Computed values

When LiO3Br (R3m, #160) is calculated with LAK, the m_e* is 0.75 m_0. We ran DFT (PBE) on TiSi2C3 (I-4m2, #119) (+3% biaxial strain in the (001) plane) and found that its m_e* is 0.31 m_0.